First-principles data

formula	space group	method	result
GaNiSc	C2/m	r2SCAN meta-GGA	occupation n_3d per Sc atom 1.8; normalized first moment of the occupied Sc 3d projected density of states about EF -1.99 eV; occupation n_3d per Ni atom 8.8; normalized first moment of the occupied Ni 3d projected density of states about EF -2.04 eV; occupation n_4s per Ga atom 1.2; normalized first moment of the occupied Ga 4s projected density of states about EF -6.79 eV
C10H23N2O2PS2	P-1	r2SCAN+rVV10	occupation n_2p per O atom 4.6; band center ε_2p − E_VBM of occupied O states -4.89 eV; occupation n_2p per N atom 3.8; band center ε_2p − E_VBM of occupied N states -5.79 eV; occupation n_3p per S atom 4.5; band center ε_3p − E_VBM of occupied S states -1.30 eV
ScTi4Fe5	P4/mmm	r2SCAN meta-GGA	occupation n_3d per Sc atom 2.0; normalized first moment of the occupied Sc 3d projected density of states about EF -1.66 eV; occupation n_3d per Ti atom 2.9; normalized first moment of the occupied Ti 3d projected density of states about EF -2.05 eV; occupation n_3d per Fe atom 7.0; normalized first moment of the occupied Fe 3d projected density of states about EF -1.56 eV
half-Heusler ZrFeTe	-	r2SCAN meta-GGA	occupation n_3d per Fe atom 7.2; band center ε_3d − E_VBM of occupied Fe states -0.99 eV; occupation n_4d per Zr atom 3.3; band center ε_4d − E_VBM of occupied Zr states -2.11 eV; occupation n_5s per Te atom 1.6; band center ε_5s − E_VBM of occupied Te states -12.79 eV
Ca7Sn3N2	Cmmm	r2SCAN meta-GGA	occupation n_5s per Sn atom 1.7; normalized first moment of the occupied Sn 5s projected density of states about EF -7.24 eV; occupation n_5p per Sn atom 3.9; normalized first moment of the occupied Sn 5p projected density of states about EF -1.89 eV; occupation n_2p per N atom 4.9; normalized first moment of the occupied N 2p projected density of states about EF -2.18 eV
ZnRh3Ti2	P-3m1	r2SCAN meta-GGA	occupation n_3d per Ti atom 2.8; normalized first moment of the occupied Ti 3d projected density of states about EF -3.13 eV; occupation n_4d per Rh atom 8.4; normalized first moment of the occupied Rh 4d projected density of states about EF -3.49 eV; occupation n_3d per Zn atom 10; normalized first moment of the occupied Zn 3d projected density of states about EF -7.56 eV
CrNaSi2O6	C2/c	r2SCAN+U	occupation n_3d per Cr atom 4.0; band center ε_3d − E_VBM of occupied Cr states -2.17 eV; occupation n_3p per Si atom 0.9; band center ε_3p − E_VBM of occupied Si states -5.43 eV; occupation n_2p per O atom 5.2; band center ε_2p − E_VBM of occupied O states -3.66 eV
Bi2AuAgSr2	P3m1	r2SCAN+rVV10	occupation n_6p per Bi atom 4.5; normalized first moment of the occupied Bi 6p projected density of states about EF -2.71 eV
Sc2Pt2In3Al	Cm	r2SCAN meta-GGA	occupation n_5p per In atom 2.4; normalized first moment of the occupied In 5p projected density of states about EF -3.25 eV; occupation n_3p per Al atom 2.3; normalized first moment of the occupied Al 3p projected density of states about EF -3.50 eV
Pd4Sb	P-1	r2SCAN meta-GGA	occupation n_4d per Pd atom 9.4; normalized first moment of the occupied Pd 4d projected density of states about EF -2.77 eV; occupation n_5s per Sb atom 1.5; normalized first moment of the occupied Sb 5s projected density of states about EF -10.48 eV; occupation n_5p per Sb atom 3.1; normalized first moment of the occupied Sb 5p projected density of states about EF -4.73 eV
Li2Se2O7	Pnma	r2SCAN meta-GGA	occupation n_4p per Se atom 1.5; band center ε_4p − E_VBM of occupied Se states -5.26 eV; occupation n_2p per O atom 4.9; band center ε_2p − E_VBM of occupied O states -2.16 eV
Al3Au4Cu2	C2/c	r2SCAN meta-GGA	occupation n_3d per Cu atom 9.8; normalized first moment of the occupied Cu 3d projected density of states about EF -3.38 eV; occupation n_5d per Au atom 9.6; normalized first moment of the occupied Au 5d projected density of states about EF -5.51 eV; occupation n_3p per Al atom 2.5; normalized first moment of the occupied Al 3p projected density of states about EF -4.53 eV
CsI7Br12	P-1	r2SCAN+rVV10	occupation n_5p per Cs atom 6.0; band center ε_5p − E_VBM of occupied Cs states -7.39 eV; occupation n_5p per I atom 4.6; band center ε_5p − E_VBM of occupied I states -2.40 eV; occupation n_4p per Br atom 5.2; band center ε_4p − E_VBM of occupied Br states -2.11 eV
CdHgSrF6	P-31c	r2SCAN meta-GGA	occupation n_5d per Hg atom 9.9; band center ε_5d − E_VBM of occupied Hg states -3.41 eV; occupation n_4d per Cd atom 10; band center ε_4d − E_VBM of occupied Cd states -4.98 eV; occupation n_2p per F atom 5.8; band center ε_2p − E_VBM of occupied F states -1.88 eV
K2PtC4N4	Pccn	r2SCAN meta-GGA	occupation n_3p per K atom 6.0; band center ε_3p − E_VBM of occupied K states -12.36 eV; occupation n_5d per Pt atom 8.6; band center ε_5d − E_VBM of occupied Pt states -3.01 eV; occupation n_2p per C atom 2.5; band center ε_2p − E_VBM of occupied C states -4.01 eV
Mg15Sc2Ba2	R-3m	r2SCAN meta-GGA	occupation n_5p per Ba atom 6.0; normalized first moment of the occupied Ba 5p projected density of states about EF -13.86 eV; occupation n_3d per Sc atom 2.1; normalized first moment of the occupied Sc 3d projected density of states about EF -0.92 eV